DFT results

Crystal  Space group  Case  Functional  Remark  Result  expt.
Ti-Au-Al compound TiAu2Al  Fm-3m  (110)-oriented surface, 11.3 Å film  GGA-PBEsol  -  vacuum work function 4.64 eV  -
Si3Ge2Sn  I-4m2  -  GGA-PBEsol  -  Hill shear modulus 45.39 GPa; VRH-averaged elastic modulus E 113.0 GPa; C11 138.7 GPa; C12 33.11 GPa; C13 50.08 GPa  -
ordered SrHf0.5Ti0.5O3  I4/m  -  WC  doubtful: it includes the strain energy of another functional's geometry  E_f -3.36 eV atom⁻¹  -
Ga6AlP7  R3m  -  r²SCAN  -  length of lattice vector a 3.858 Å; c 66.14 Å  -
TiNb  P4/mmm  (110) surface, 14.5 Å film  vdW-DF-cx  -  mean density of states in a window of roughly ±0.2 eV centred on EF 1.575 states/eV per atom  -
Mg4In3  P63/m  (0001) surface, 13.2 Å film  r²SCAN  -  γ_surf 0.43 J m-2  -
yttrium scandium zirconium nitride Y2ScZr3N6  C2/m  (010)-oriented surface, 14.7 Å film  BEEF-vdW  -  vacuum work function 3.01 eV  -
Mn-Pd compound MnPd4  I4/m  (001)-oriented surface, 7.8 Å film  PET-OMat-S (machine-learned potential)  not the ground state  γ_surf 1.54 J m-2  -
ordered Mg0.5Zn0.5TiO3  R3  -  GGA-PBEsol  -  Hill shear modulus 75.31 GPa; VRH-averaged elastic modulus E 198.4 GPa; E_mix (ref. ZnTiO3 and MgTiO3, both R-3) -2.457 meV/atom; νH 0.317; longitudinal sound speed in the polycrystalline material 7.846 km s⁻¹; transverse wave speed cT in a polycrystalline solid 4.060 km s⁻¹  -
wurtzite CdO  -  -  GGA-PBEsol  -  E_f -1.02 eV atom⁻¹  CdO (cubic, Fm-3m): formation enthalpy -258.4 kJ/mol (298 K)
Ba2Ca2P2O  I4/mmm  -  LMBJ  -  hole effective mass mh* harmonically averaged over directions 0.440 m0  -
MnPt2Zn8  Immm  (010) surface, 10.5 Å film  HSE  not the ground state  mean density of states in a window of roughly ±0.2 eV centred on EF 0.263 states/eV per atom; largest local spin magnetic moment μ_spin 4.367 Bohr magnetons  -
Zr6B3N2  C2/m  -  AM05  doubtful: it includes the strain energy of another functional's geometry  E_f -0.98 eV atom⁻¹  -
Hf-Pt-Zn compound HfPtZn  P-62m  -  optB86b-vdW  -  mean density of states in a window of roughly ±0.4 eV centred on EF 0.589 states/eV per atom  -
barium scandium silicide BaScSi  P4/nmm  (100)-oriented surface, 11.9 Å film  WC  -  mean density of states in a window of roughly ±0.2 eV centred on EF 1.093 states/eV per atom  -
ordered GaSe0.5S0.5  R3m  ultrathin sheet, 3 layers  HSE06@PBE  -  theoretical minimum direct band gap 2.298 eV  -
ordered In0.5Al0.5Sb  R3m  In(Al)^0 (site 1 of 2), 32-atom cell  GGA-PBEsol  -  theoretical widest DOS gap near the Fermi level EF 0.326 eV; theoretical occupied-unoccupied gap 0.326 eV  -
Sr-Y-Ag-Al compound SrY2Ag2Al7  C2/m  -  SOGGA  -  mean density of states in a window of roughly ±0.4 eV centred on EF 0.418 states/eV per atom  -
Cu3AsS4  P-43m  Si(Cu), 1 in 12  r²SCAN  -  substitution energy -0.41 eV  -
manganese chloride MnCl4  C2/c  Va(Mn)^0, 30-atom cell  r2SCAN+rVV10  -  cell spin magnetic moment 15 Bohr magnetons; largest local spin magnetic moment μ_spin 2.865 Bohr magnetons  -
Sr2Sc4SO7  C2/m  -  GGA-PBEsol  -  hole effective mass mh* harmonically averaged over directions 0.534 m0; E_mix (ref. SrSc2O4 and SrSc2S4, both Cmcm) 26.20 meV/atom  -
YCuOSe  P4/nmm  (100)-oriented surface, 3.8 Å film  HSE  -  ionization potential (IP) 4.72 eV  -
Fe-Ir compound Fe2Ir  Cmcm  (001)-oriented surface, 4.0 Å film  GGA-PBEsol  not the ground state  avg. NN distance rNN 2.514 Å; film thickness (nucleus to nucleus) 2.110 Å; minimum interatomic distance 2.506 Å  -
Ag3Br2Cl2  P-1  S substituting for Br, 1 in 10  BEEF-vdW  -  mean density of states in a window of roughly ±0.4 eV centred on EF 0.507 states/eV per atom  -